Ru_Al in alpha-Al2O3 (#167) (charge +2, spin 3/2, about C3 symmetry, nucleus: Ru with 6 O at 1.89 to 1.96 Å, part of the defect and with the most spin) was studied in HSE06 hybrid DFT (remark: not checked against measurements), where its e²Qq/h for ¹⁰¹Ru equals 4.29 MHz and its asymmetry of the EFG tensor equals 0.00.
Ru on Zn's site in wurtzite ZnO (P63mc) (charge 0, spin 2, about Cs symmetry, nucleus: Ru with 4 O at 2.08 to 2.21 Å, part of the defect and with the most spin) was studied in PBEsol on HSE06 geometries (remark: not checked against measurements), where its e²Qq/h for ¹⁰¹Ru equals -148 MHz.